{"compound": "AgHgAlSe3", "space_group": "C2221", "method": "r2SCAN+D4", "electron effective mass for density of states calculations [m₀]": 0.18, "minimum energy separation to the next conduction band for states near the CBM [eV]": 0.87, "electron effective mass in the lightest direction [m₀]": 0.16, "electron effective mass in the heaviest direction [m₀]": 0.23, "interband spacing to the next-higher band at the electron band edge [eV]": 0.96, "DOS effective mass md* for holes [m₀]": 5.28}
{"compound": "YIr₃C", "space_group": "Pm3̄m", "method": "PBEsol", "D_calc [g/cc]": 15.60, "Fermi-level density of states [per eV per atom]": 0.41}
{"compound": "Tl2HgI4", "space_group": "I-4", "method": "PBE", "magnetization M [μ_B/atom]": 0.00}
{"compound": "Rb2Zn2AsP", "space_group": "P-6m2", "method": "HSE06", "calculated minimum vertical gap between the valence and conduction bands [eV]": 1.18}
{"compound": "BaMg₄Hg₅", "space_group": "P4/mmm", "method": "r2SCAN+rVV10", "D_calc [g/cc]": 9.08, "E_hull (compound itself excluded from the hull) [meV/atom]": 45, "atomisation energy per atom [eV atom⁻¹]": 1.63, "Fermi-level density of states [per eV per atom]": 0.29}
{"compound": "InOBr", "space_group": "Pmmn", "method": "r2SCAN+rVV10, averaged at 300 K", "mean hole effective mass mh* [m₀]": 1.183}
{"compound": "Ba₂NF", "space_group": "R3̄m", "method": "r2SCAN+rVV10", "V/N [Å^3/atom]": 22.5}
{"compound": "InSn₂Cl₅", "space_group": "Aea2", "method": "HSE06", "calculated electronic band gap [eV]": 3.39}
{"compound": "CaBeSi₂", "space_group": "Cmcm", "method": "vdW-DF-cx", "magnetization M [μ_B/atom]": 0.00}
{"compound": "Na₂SnP₂", "space_group": "Cmc2₁", "method": "r2SCAN+rVV10", "calculated electronic band gap [eV]": 0.49}
{"compound": "Ra₃SnS", "space_group": "Pnma", "system": "temperature: 300", "method": "Boltzmann equation in PET-MAD, on a structure that the potential relaxed and DFT didn't", "relative weight of the Wigner coherence term in κ_lat at room temperature (BTE with an ML interatomic potential) [%]": 19, "four-phonon scattering fraction for heat-carrying phonons at room temperature (BTE, MLIP) [%]": 18, "MLIP-BTE mean free path Λ50 at 50% thermal conductivity accumulation at room temperature [nm]": 18.8}
{"compound": "ZrAl3C3", "space_group": "P63/mmc", "method": "r2SCAN+rVV10", "V/N [Å^3/atom]": 11.6}